Within mBJ, Rb<sub>2</sub>LiCrI<sub>6</sub> [P-3m1] is found to have a magnetic moment of 0.30 Bohr magnetons per atom.
Within r2SCAN meta-GGA, zinc indate (ZnIn<sub>2</sub>O<sub>4</sub>) [Cmcm] is found to have a V/N of 11.7 A^3/atom.
Mg<sub>3</sub>Zn<sub>3</sub>Se<sub>4</sub>Te<sub>2</sub> [P3m1] (at the lattice parameters of Mg<sub>3</sub>Cd<sub>3</sub>Se<sub>4</sub>Te<sub>2</sub>) was studied in EV93, where its hole conductivity effective mass (directional harmonic mean) equals 0.528 m_0.
Within MACE-MPA-0+D3(BJ) (machine-learned potential), strontium pyrovanadate (Sr<sub>2</sub>V<sub>2</sub>O<sub>7</sub>) [Cmcm] is found to have a lowest q = 0 optical phonon frequency ν<sub>opt</sub> (minus sign if imaginary) of -262.2 cm⁻¹.
Within DFT-LDA, Sc<sub>5</sub>Co<sub>4</sub>Ge [P4/mmm] (remark: doubtful) is found to have a lowest q = 0 optical phonon frequency ν<sub>opt</sub> (minus sign if imaginary) of 60.07 cm⁻¹.
niobium arsenide (NbAs) [I4<sub>1</sub>md] ([001], [110] shear strain component = +1.12%) was studied in WC, where its strain energy E<sub>s</sub> equals 0.367 meV/atom and its τ equals 0.776 GPa.
Within PET-MAD-S 1.6 (machine-learned potential), Mg<sub>6</sub>STe<sub>5</sub> [P3m1] is found to have a Voigt–Reuss–Hill shear modulus of 10.86 GPa, a Hill-averaged Young's modulus of 29.67 GPa, a stiffness matrix element C11 of 53.09 GPa, a stiffness matrix element C12 of 30.33 GPa, a stiffness matrix element C13 of 25.93 GPa and a stiffness matrix element C33 of 63.11 GPa.
K5AgAs2 [R-3m] was studied in DFT (PBEsol), where its effective mass of electrons equals 0.18 m_0.